Calculated properties

Q: What does DFT (LDA) give for an atomically thin sheet of rhombohedral Bi<sub>2</sub>Te<sub>3</sub> (dibismuth tritelluride) (space group R-3m, #166) (thickness of 3 layers)?
A: The electron affinity χ is 4.68 eV.
As measured, Bi2Te3 (R-3m) has an electron affinity of 5.2 eV.

Q: What does optB88-vdW give for the rhombohedral Pb<sub>2</sub>SSe (11-20) surface (space group R-3m, #166) (4.3 Å thin film)?
A: The electron affinity χ is 3.27 eV.